Computed values

GGA-PBE predicts that tetragonal BeFeNi$_2$ (P4/mmm) ((001)-plane biaxial strain: +1.5%) has a density of states N(E) averaged over approximately E$_F$ ± 0.2 eV of 0.554 states/eV per atom, a degree of spin polarisation around E$_F$ of -23.56 %, a largest local spin magnetic moment μ$_{spin}$ of 2.657 Bohr magnetons, a strain-induced change in total energy of 3.208 meV per atom and an average in-plane normal stress (+ tensile, − compressive) of 3.071 GPa.

GGA-PBEsol gives PbCdSe2 (R-3m) (remark: doubtful: the gap is so narrow that the bands may be inverted) an electron effective mass m* of 0.19 mₑ.

revPBE predicts that monoclinic CoNiSi$_2$ (P2$_1$) (uniaxially strained by -1% along [100]) has a density of states N(E) averaged over approximately E$_F$ ± 0.2 eV of 0.403 states/eV per atom.

MACE-MPA-0 (machine-learned potential) predicts that SiSn (I-4m2) has an average volume per atom of 21.7 Å³ per atom.